DFT results

Crystal  Symmetry  System  Method  Result
BaAgPSe$_{4}$  I$\bar{4}$, #82  -  mBJ  median optical excitation energy 5.950 eV
USb2  Pa-3  -  HSE  net magnetization 0.7 Bohr magnetons per atom
HfSnSe$_{4}$  P$\bar{3}$m1, #164  +2% (0001) biaxial strain, out-of-plane dimension fixed  rev-vdW-DF2  lowest ω$_{opt}$(Γ) (< 0 if imaginary) 18.80 1/cm
Ta$_{2}$Ti$_{2}$Cu$_{3}$  P3m1, #156  -  HSE  ΔE$_{f}$ 0.1 eV/atom